First-principles data

When a Ge vacancy near the interface between SiO2 and relaxed Si0.25Ge0.75(001) (6.1 Å deep in Si0.25Ge0.75 from interface 2, site coordinated by 3 Ge and 1 Si) is calculated with HISS (remark: one site in one model; not converged with the cell's size; the same calculation in HSE06 missed its lab check), the transition level above valence band of Si0.25Ge0.75 (+1/0) is 0.16 eV.